First-principles data

trigonal Ge1 S6 Sr2 Zr1 (P-3m1, #164) by SevenNet-0 (machine-learned potential) -> mean atomic volume 24.2 Å³ per atom